| formula | symmetry | system | functional | remark | result |
|---|---|---|---|---|---|
| Cl$_{6}$CsRbZr | F$\bar{4}$3m, No. 216 | - | LDA | doubtful | hole mass (harmonic mean over directions) 1.759 m_e |
| Th2SeS5 | Pm | sheet, 2 layers | r²SCAN+rVV10 | - | hole mass (harmonic mean over directions) 0.795 m_e |
| AlGa$_{2}$In$_{3}$Se$_{4}$Te$_{2}$ | - | two-dimensional structure | r²SCAN+rVV10 | - | hole mass (harmonic mean over directions) 0.274 m_e; energy of mixing from In3Ga3Se4Te2 and In3Al3Se4Te2 as such sheets -3.316 meV/atom |
| H$_{4}$Li$_{2}$Pt | I4/mmm, No. 139 | - | PW91 | doubtful | hole mass (harmonic mean over directions) 1.244 m_e |